Computed values

Q: What does RPBE give for an ordered substitutional alloy with P occupying 1/16 of the W sites in W (space group #229) (neutral W15P cell of symmetry Pm-3m)?
A: The average cell edge a reduced to the host unit cell is 3.179 Å.